DFT results

At the DFT (r2SCAN) level, $\mathrm{Si_{As}}$ (site 2 of 4) in Al$_3$B$_3$As$_4$Sb$_2$ (space group P3m1) (on 1 of 12 sublattice sites) shows a unit-cell parameter a of 3.776 angstrom, a c-axis length of 19.25 angstrom, an average of the 4 shortest interatomic distances from the doping site of 2.253 angstrom and a relative change in volume per atom of -1.137 %.
At the DFT-PBEsol level, a (311)-oriented slab of PtAl$_2$ (~7 Å thick) shows a unit-cell parameter a of 4.169 angstrom, a lattice constant b of 13.83 angstrom, an average nearest-neighbour interatomic distance of 2.466 angstrom and a height difference Δz between the highest and lowest atoms of 5.973 angstrom.
At the DFT (r2SCAN) level, MgSn$_4$Te$_5$ (space group R$\bar{3}$m) shows a unit-cell parameter a of 4.458 angstrom, a c-axis length of 54.49 angstrom, a D$_{calc}$ of 6.040 g/cm3, an average nearest-neighbour interatomic distance of 3.130 angstrom and a separation of the closest pair of atoms of 3.037 angstrom.
According to DFT (r2SCAN), $\mathrm{Ru_{Ir}}$ in IrP$_2$ (space group P2$_1$/c) (on 1 of 12 sublattice sites) has a unit-cell parameter a of 5.760 angstrom, a lattice constant b of 5.809 angstrom, a c-axis length of 5.866 angstrom, an average of the 6 shortest interatomic distances from the doping site of 2.353 angstrom and a relative change in volume per atom of -0.104 %.
According to DFT (r2SCAN), $\mathrm{Ag_{Ta}}$ in D022 TaAl$_3$ (space group I4/mmm) (on 1 of 9 sublattice sites) has a unit-cell parameter a of 3.861 angstrom, a c-axis length of 8.454 angstrom, an average of the 12 shortest interatomic distances from the doping site of 2.841 angstrom and a relative change in volume per atom of 0.732 %.
At the DFT (r2SCAN) level, $\mathrm{Pb_{Cu}}$ (6-fold site) in BaCu$_4$P$_2$ (space group R$\bar{3}$m) (on 1 of 16 sublattice sites) shows a unit-cell parameter a of 4.147 angstrom, a c-axis length of 24.79 angstrom, an average of the 6 shortest interatomic distances from the doping site of 2.792 angstrom and a relative change in volume per atom of 5.867 %.
At the DFT (r2SCAN) level, $\mathrm{Pb_{Mo}}$ in beta-MoGe$_2$ (doped with 20% lead) shows a unit-cell parameter a of 3.465 angstrom, a c-axis length of 8.371 angstrom, an average of the 10 shortest interatomic distances from the doping site of 3.006 angstrom and a relative change in volume per atom of 11.37 %.
At the DFT (r2SCAN) level, Ge substituting for P in Zn2SnSiP4 (space group I-4) (1 in 16) shows a unit-cell parameter a of 5.504 angstrom, a c-axis length of 11.02 angstrom, an average of the 4 shortest interatomic distances from the doping site of 2.464 angstrom and a relative change in volume per atom of 0.791 %.
According to DFT (r2SCAN), $\mathrm{Zr_{Bi}}$ in YBiO$_3$ (space group C2/c) (on 1 of 8 sublattice sites) has a unit-cell parameter a of 10.29 angstrom, a lattice constant b of 6.084 angstrom, a c-axis length of 10.51 angstrom, an average of the 3 shortest interatomic distances from the doping site of 2.046 angstrom and a relative change in volume per atom of -4.757 %.
At the r2SCAN+D3(BJ) level, Ru substituting for Mo in 2H-MoSe2 (space group P63/mmc) (1 in 8) shows a unit-cell parameter a of 3.315 angstrom, a c-axis length of 12.92 angstrom, an average of the 6 shortest interatomic distances from the doping site of 2.498 angstrom and a relative change in volume per atom of 0.161 %.
According to DFT (r2SCAN), $\mathrm{Ge_{B}}$ in Ba$_2$AgB$_2$O$_6$ (space group C2/m) (on 1 of 6 sublattice sites) has a unit-cell parameter a of 10.95 angstrom, a lattice constant b of 5.266 angstrom, a c-axis length of 6.494 angstrom, an average of the 3 shortest interatomic distances from the doping site of 1.733 angstrom and a relative change in volume per atom of 5.468 %.
At the DFT (r2SCAN) level, $\mathrm{Sn_{S}}$ in B3 BeS (on 1 of 16 sublattice sites) shows a unit-cell parameter a of 4.925 angstrom, an average of the 4 shortest interatomic distances from the doping site of 2.410 angstrom and a relative change in volume per atom of 3.244 %.
According to DFT-PBEsol, ScZrCo$_2$ (space group Fm$\bar{3}$m) has a unit-cell parameter a of 6.230 angstrom, a D$_{calc}$ of 6.979 g/cm3, an average nearest-neighbour interatomic distance of 2.698 angstrom and a mean separation ⟨d⟩ between zirconium and its 8 closest neighbors of 2.698 angstrom.
According to DFT (r2SCAN), Bi substituting for Te in K2SnSeTe (space group P21/m) (12.5% Bi) has a unit-cell parameter a of 9.218 angstrom, a lattice constant b of 4.443 angstrom, a c-axis length of 9.843 angstrom, an average of the 2 shortest interatomic distances from the doping site of 2.963 angstrom and a relative change in volume per atom of -0.182 %.
At the DFT (r2SCAN) level, Co substituting for Cu in La5CuBi3 (space group P63/mcm) (1 in 4) shows a unit-cell parameter a of 9.818 angstrom, a c-axis length of 6.804 angstrom, an average of the 8 shortest interatomic distances from the doping site of 3.080 angstrom and a relative change in volume per atom of 0.361 %.
According to DFT (r2SCAN), La$_2$Ni$_3$IrSn$_4$ (space group P$\bar{4}$m2) has a unit-cell parameter a of 4.473 angstrom and a c-axis length of 10.35 angstrom.
At the DFT (r2SCAN) level, $\mathrm{Sn_{Ga}}$ (next to 2 As and 2 P) in Ga$_2$Al$_4$P$_3$As$_3$ (space group Pmm2) (on 1 of 4 sublattice sites) shows a unit-cell parameter a of 3.988 angstrom, a lattice constant b of 3.957 angstrom, a c-axis length of 16.81 angstrom, an average of the 4 shortest interatomic distances from the doping site of 2.602 angstrom and a relative change in volume per atom of 2.208 %.
At the DFT-PBEsol level, $\mathrm{P_{B}}$ (6-fold site) in orthorhombic FeB$_4$ (doped with 12.5% phosphorus) shows a unit-cell parameter a of 5.079 angstrom, a lattice constant b of 5.485 angstrom, a c-axis length of 2.967 angstrom, a mean nearest-neighbor distance d$_{NN}$ of the dopant site of 1.896 angstrom and a relative change in volume per atom of 15.26 %.
According to DFT (r2SCAN), Tl substituting for Ga in Ba5Ga2Al3Sn (space group P-6m2) (1 in 6) has a unit-cell parameter a of 6.020 angstrom, a c-axis length of 11.21 angstrom, an average of the 3 shortest interatomic distances from the doping site of 2.874 angstrom and a relative change in volume per atom of 1.099 %.
At the DFT (r2SCAN) level, Rb$_2$Cu$_2$TiTe$_4$ (space group C222) shows a unit-cell parameter a of 6.145 angstrom, a lattice constant b of 14.78 angstrom and a c-axis length of 6.143 angstrom.
At the r2SCAN+D3(BJ) level, HfZr$_4$Se$_7$Te$_3$ (space group P3m1) shows a unit-cell parameter a of 3.828 angstrom and a c-axis length of 31.97 angstrom.
At the DFT (r2SCAN) level, $\mathrm{Cd_{Ga}}$ (site 1 of 3) in In$_2$Ga$_5$Sb$_7$ (space group I$\bar{4}$m2) (on 1 of 10 sublattice sites) shows a unit-cell parameter a of 4.418 angstrom, a c-axis length of 44.35 angstrom, an average of the 4 shortest interatomic distances from the doping site of 2.785 angstrom and a relative change in volume per atom of 1.064 %.
At the DFT (r2SCAN) level, Mn substituting for Si in C40 CrSi2 (space group P6222) (1 in 18) shows a unit-cell parameter a of 4.398 angstrom, a c-axis length of 6.294 angstrom, an average of the 10 shortest interatomic distances from the doping site of 2.518 angstrom and a relative change in volume per atom of 1.059 %.
According to DFT (r2SCAN), $\mathrm{Pd_{Ni}}$ in YNi$_4$Zn$_8$ (space group C2/m) (on 1 of 8 sublattice sites) has a unit-cell parameter a of 9.874 angstrom, a lattice constant b of 8.502 angstrom, a c-axis length of 5.033 angstrom, an average of the 10 shortest interatomic distances from the doping site of 2.597 angstrom and a relative change in volume per atom of 1.859 %.
At the hybrid DFT (HSE06) level, FrCdP (space group P4/nmm) shows a unit-cell parameter a of 4.552 angstrom, an average nearest-neighbour interatomic distance of 3.024 angstrom and a separation of the closest pair of atoms of 2.734 angstrom.
At the DFT (r2SCAN) level, Sc$_2$Pt$_5$Zn (space group Pbam) shows a unit-cell parameter a of 5.591 angstrom, a lattice constant b of 11.10 angstrom, a c-axis length of 4.030 angstrom, a D$_{calc}$ of 15.01 g/cm3, an average nearest-neighbour interatomic distance of 2.726 angstrom and a separation of the closest pair of atoms of 2.676 angstrom.
According to DFT (r2SCAN), $\mathrm{P_{N}}$ in LaRh$_2$Si$_2$N (space group I4/mmm) (on 1 of 5 sublattice sites) has a unit-cell parameter a of 4.050 angstrom, a c-axis length of 12.03 angstrom, an average of the 2 shortest interatomic distances from the doping site of 2.218 angstrom and a relative change in volume per atom of 3.693 %.
According to DFT (r2SCAN), $\mathrm{N_{O}}$ (next to 2 Ti) in Ba$_3$HfTi$_2$O$_9$ (space group Amm2) (doped with 11.1% nitrogen) has a unit-cell parameter a of 12.19 angstrom, a lattice constant b of 5.792 angstrom, a c-axis length of 5.825 angstrom, an average of the 2 shortest interatomic distances from the doping site of 2.033 angstrom and a relative change in volume per atom of 0.896 %.
According to r2SCAN+rVV10, Mo2STe3 (space group Pm) has a unit-cell parameter a of 6.298 angstrom, a lattice constant b of 3.378 angstrom, a c-axis length of 6.864 angstrom, a D$_{calc}$ of 6.901 g/cm3, an average nearest-neighbour interatomic distance of 2.585 angstrom and a β angle of the conventional unit cell of 90.80 °.
According to DFT (r2SCAN), Te substituting for S in a sheet of HfS2 (1 in 24) has a unit-cell parameter a of 3.662 angstrom, a height difference Δz between the highest and lowest atoms of 3.404 angstrom, an average of the 3 shortest interatomic distances from the doping site of 2.898 angstrom and an areal strain based on area per atom of 0.711 %.
At the DFT (r2SCAN) level, As substituting for Sn in D019 Ti3Sn (space group P63/mmc) (1 in 6) shows a unit-cell parameter a of 5.846 angstrom, a c-axis length of 4.724 angstrom, an average of the 12 shortest interatomic distances from the doping site of 2.852 angstrom and a relative change in volume per atom of -1.993 %.
At the DFT (r2SCAN) level, $\mathrm{B_{Si}}$ (site 1 of 2) in MgZnSiO$_4$ (space group Cm) (on 1 of 4 sublattice sites) shows a unit-cell parameter a of 10.05 angstrom, a lattice constant b of 5.985 angstrom, a c-axis length of 7.113 angstrom, an average of the 4 shortest interatomic distances from the doping site of 1.637 angstrom and a relative change in volume per atom of -1.299 %.